r2SCAN+D3(BJ)-ATM gives Ba3In2O6 (I4/mmm) an average electronic part of the relative permittivity of 4.239 and an orientationally averaged refractive index in the long-wavelength limit of 2.059. PBEsol predicts that Ag$_3$KCs$_2$C$_6$ (C2/m, No. 12) (remark: doubtful: it relaxed to a cell whose proportions differ from the given one's by over 8%) has an average electronic part of the relative permittivity of 3.383 and an orientationally averaged refractive index in the long-wavelength limit of 1.839. r2SCAN gives VKOBr$_3$Cl (P1, No. 1) (biaxially strained by +1.5% in the (001) plane) (remark: doubtful) an average electronic part of the relative permittivity of 3.917 and an orientationally averaged refractive index in the long-wavelength limit of 1.979. PBEsol gives SnCaSr$_2$TeSe$_3$ (Pm, No. 6) an average electronic part of the relative permittivity of 7.645 and an orientationally averaged refractive index in the long-wavelength limit of 2.765. r2SCAN+D3(BJ) gives Al$_2$SiO$_5$ (Cmcm, No. 63) an average electronic part of the relative permittivity of 2.942 and an orientationally averaged refractive index in the long-wavelength limit of 1.715. Experimentally, Al2SiO5 (sillimanite, Pnma) has a refractive index of 1.66 (at 589 nm, single average value). r2SCAN+D3(BJ)-ATM gives Rb2SrCd2S4 (C2/m) an average electronic part of the relative permittivity of 4.063 and an orientationally averaged refractive index in the long-wavelength limit of 2.016. HLE16 predicts that AgHfPO5 (C2/c) has an average electronic part of the relative permittivity of 3.244 and an orientationally averaged refractive index in the long-wavelength limit of 1.801. PBEsol predicts that Sc$_2$SrS$_2$Se$_2$ (Cccm, No. 66) has an average electronic part of the relative permittivity of 6.218 and an orientationally averaged refractive index in the long-wavelength limit of 2.494.